First-principles data

With MACE-MPA-0 (machine-learned potential), we obtain for CuSn4 (space group Ccce) (+3% biaxial strain in the (010) plane) an energy relative to the unstrained cell of 8.911 meV/atom and a mean in-plane stress, positive in tension of 1.765 GPa.

Calculations on SiS2 (space group P21/c) (+1.5% biaxial strain in the (100) plane, other dimensions held) with revPBE+D3(BJ) yield an energy relative to the unstrained cell of 2.671 meV/atom and a mean in-plane stress, positive in tension of 1.284 GPa.

Calculations on ordered Ge₀.₈₇₅Si₀.₁₂₅ (space group #146) (+0.75% shear, axes [0001] and [1-100]) with PET-MAD-S 1.6 (machine-learned potential) yield an energy relative to the unstrained cell of 0.166 meV/atom and a shear stress of 0.360 GPa.

With PET-OMAD-S (machine-learned potential), we obtain for BaPbZr2O6 (space group P4/mmm) (-3% uniaxial strain along [110]) an energy relative to the unstrained cell of 8.320 meV/atom and a uniaxial stress, positive in tension of -6.205 GPa.

Calculations on chalcopyrite ZnGeAs₂ (-2% axial strain in the [001] direction) with PBE+D3(BJ) yield an energy relative to the unstrained cell of 1.928 meV/atom and a uniaxial stress, positive in tension of -1.328 GPa.

Calculations on Cd2SeTe (space group R3m) (-1.5% biaxial strain in the (0001) plane) with PET-OMat-S+D3(BJ) (machine-learned potential) yield an energy relative to the unstrained cell of 3.180 meV/atom and a mean in-plane stress, positive in tension of -1.100 GPa.

With PBE+D3(BJ), we obtain for NbMoS₄ (space group #164) (+1.6% (0001) biaxial strain) an energy relative to the unstrained cell of 6.881 meV/atom and a mean in-plane stress, positive in tension of 3.945 GPa.

Calculations on Na4H3F (space group P4/mmm) (+2.25% shear strain between [110] and [001]) with BLYP+D3(BJ) yield an energy relative to the unstrained cell of 0.510 meV/atom and a shear stress of 0.595 GPa.